Calculated properties

[r2SCAN+rVV10] Ra3ScPo2S3 [Fmm2] (remark: the magnetic order is undecided): magnetic energy difference ΔE = E_other − EFM (lowest-energy other order) = -1 meV per magnetic atom
[r2SCAN meta-GGA] CoNi2Cu2 [R-3m, No. 166] (remark: the magnetic order is undecided): magnetic energy difference ΔE = E_other − EFM (lowest-energy other order) = -2 meV per magnetic atom